Simulation summary

clean monoclinic ZrO2(-111) surface, surface O atom (bonded to 2 Zr, and to C of the adsorbate; 0.1 Å above the adsorbate-free surface's top heavy atom) beside intact adsorbed hexafluorobutadiene, surface coverage 0.75 nm⁻²
functional: r2SCAN+rVV10
remark: at best metastable, as a reacted form is lower
smallest bond length d(O–Zr): 2.21 Å
length of the longest oxygen–zirconium bond: 2.28 Å
interatomic distance of the O-C bond (substrate to adsorbate): 1.33 Å